Simulation summary

2H-AsGa, uniaxially strained by +1.5% along [0001] | GFN1-xTB (tight binding) | min. optical phonon freq. at Γ (imag. as negative): 48.67 1/cm
TaN (P63/mmc), -3% biaxial strain in the (0001) plane | PBEsol | min. optical phonon freq. at Γ (imag. as negative): 156.9 1/cm
anatase TiO2 (I41/amd), -1% uniaxial strain along [001] | rigid-ion Morse (force field) | min. optical phonon freq. at Γ (imag. as negative): 259.4 1/cm
SiSn (Fm-3m, no. 225), ε_biax = -1.5% in the (001) plane | MACE-MPA-0 (machine-learned potential) | min. optical phonon freq. at Γ (imag. as negative): 156.4 1/cm